r²SCAN ΔSCF on r²SCAN+rVV10 geometries gives a W atom (in F5W; bonded to 5 F, and to O of the surface) of the adsorbed product of the step O-H* + WF6 → O-WF5* + HF on surface-hydroxylated bixbyite-structured In₂O₃(111) bearing 3.4 bridge-bonded OH per nm² (coverage 0.56 per nm²) (remark: not checked against measurements; the product may have lower forms; less sure for a transition metal in a compound) an initial-state part of the W 4f7/2 shift (relative to W bonded to 6 F in gaseous WF6) of -2.21 eV.